DFT results

| formula | system | theory | remark | result |
|---|---|---|---|---|
| reaction of [MoOF₄(H₂O)]⁻ with HF in water to give [MoF₅(OH)]⁻ and H₂O | - | r2SCAN-D4/SMD//B3LYP-D4 with no outer waters | not checked against measurements, and ωB97M-V/SMD's mean absolute error on binding constants is 8.1 log units | log K at 25 °C -6.6 |
| the aqueous equilibrium [Si(OH)4] + C9H7NO ⇌ [Si(C9H6NO)(OH)3] + H2O | ligand, in any protonation state: 8-hydroxyquinolinate | ωB97M-V/SMD//B3LYP-D4 with 12 explicit outer waters plus a DLPNO-CCSD(T) correction found without them | not checked against measurements, and ωB97M-V/SMD's mean absolute error on binding constants is 1.8 log units | log K at 25 °C -2.1 |
| reaction of [GeF₂(OH)₃]⁻ with HF in water to give [GeF₃(OH)₂]⁻ and H₂O | - | ωB97M-V/C-PCM//B3LYP-D4 with no outer waters | not checked against measurements, and ωB97M-V/SMD's mean absolute error on binding constants is 8.1 log units | log K at 25 °C 5.6 |
| reaction of [CrO₃(OH)]⁻ with H₂O₂ in water to give [CrO₂(O₂)(OH)]⁻ and H₂O | ligand, in any protonation state: peroxide | ωB97M-V/SMD//B3LYP-D4 with no outer waters | not checked against measurements, and ωB97M-V/SMD's mean absolute error on binding constants is 8.1 log units | log K at 25 °C 1.8; standard Gibbs free energy change for the reaction at 25 °C -10.6 kJ/mol |
| the aqueous equilibrium [TiO(H2O)5]²⁺ + C6H8O7 ⇌ [Ti(C6H7O7)(OH)(H2O)3]²⁺ + 2 H2O | ligand, in any protonation state: citrate | ωB97M-V/C-PCM//B3LYP-D4 with no outer waters | not checked against measurements, and ωB97M-V/SMD's mean absolute error on binding constants is 8.1 log units | log K at 25 °C 1.4 |
| the aqueous equilibrium [VOF3(HF)(H2O)] + HF ⇌ [VF5(H2O)] + H2O | - | r2SCAN-D4/SMD//B3LYP-D4 with no outer waters | not checked against measurements, and ωB97M-V/SMD's mean absolute error on binding constants is 8.1 log units | log K at 25 °C -6.5 |
| reaction [TiCl(OH)₃(H₂O)₂] + Cl⁻ + H⁺ ⇌ [TiOCl₂(H₂O)₃] + H₂O in aqueous solution | - | DLPNO-CCSD(T)/CBS//B3LYP-D4 plus ωB97M-V/SMD solvation with no outer waters and a literature proton hydration energy | not checked against measurements, and ωB97M-V/SMD's mean absolute error on binding constants is 8.1 log units; a structure keeps a stray imaginary mode | log K at 25 °C 15.7 |
| [WOF₂(OH)(H₂O)₂](aq) + HF(aq) = [WOF₃(H₂O)₂](aq) + H₂O | - | ωB97M-V/SMD//B3LYP-D4 with 12 explicit outer waters | not checked against measurements, and ωB97M-V/SMD's mean absolute error on binding constants is 1.8 log units | log K at 25 °C 2.7; standard Gibbs free energy change for the reaction at 25 °C -15.7 kJ/mol |